Task: estimate the GFN1-xTB (tight binding) result for AlB₃N₄ (P4̄3m, cubic) (+1.5% strain applied along the [111] axis).
Answer: cell volume per atom 7.3 Å³ per atom

Task: estimate the DFT-PBE result for HfN₆Ta₃Ti₂ (Pmm2, orthorhombic) (+0.75% strain applied along the [001] axis).
Answer: maximum distance from Ti to its first-shell neighbors 2.274 angstrom and average transverse strain -0.222 %

Q: What does PET-MAD-S 1.6 (machine-learned potential) give for HfPtSi (F4̄3m, cubic) (ε_biax = +1% in the (110) plane)?
A: The strain energy per atom is 3.225 meV per atom and the average in-plane stress (tensile positive) is 2.700 GPa.

Q: What does DFT (LDA) give for Ge₂Ni₃PdSi₂ (Pm, monoclinic) (at p = 3 GPa)?
A: The N(E) within ~0.2 eV of EF is 0.295 states/eV per atom.

Task: estimate the PET-MAD-S 1.6 (machine-learned potential) result for LiMg₂Sn (Cm, monoclinic) (under +1.5% shear between [100] and [010]) (remark: doubtful: it relaxed to a cell whose proportions differ from the given one's by over 8%).
Answer: strain energy per atom 0.185 meV per atom and tangential stress 0.181 GPa

Q: What does vdW-DF give for AsBiO₄Y₄ (C2/m, monoclinic)?
A: The cell volume per atom is 20.2 Å³ per atom.

Task: estimate the DFT-PBEsol result for AlGa₅N₆ (P3m1, trigonal) (ε_biax = +1.6% in the (0001) plane).
Answer: strain energy per atom 7.372 meV per atom and average in-plane stress (tensile positive) 6.549 GPa

Task: estimate the HSE06@PBE result for ordered Ba₀.₅Sr₀.₅ZrO₃ (Pmm2, orthorhombic) (uniaxial [100] strain of -3%, laterally clamped).
Answer: calculated electronic band gap 5.24 eV